Simulation summary

| Compound | System | Method | Remark | Result |
|---|---|---|---|---|
| a-HfO₂ (6.7 OH/nm²) | reaction O-H* + HfCl4 → O-HfCl3* + HCl at a full inhibitor layer of dichlorodimethylsilane (bound by SiMe2Cl2 + H* → SiC2H6Cl* + HCl; 3.3 per nm²), A = 1.19 nm² per cell | r²SCAN+rVV10 | one patch of a glass that a learned potential made | Bader charge of the reacting Hf atom at the transition state 2.56 e; Bader charge of the reacting Cl atom at the transition state -0.47 e |
| bare (0001) face of ruthenium | reaction Hf(MeCp)2Me2 → Hf(MeCp)2Me* + Me* (Hf(MeCp)2Me2 = dimethylbis(methylcyclopentadienyl)hafnium), A = 1.57 nm² per cell | r²SCAN+rVV10 | - | Bader charge of the reacting Hf atom at the transition state 1.89 e; Bader charge of the reacting C atom at the transition state -0.36 e |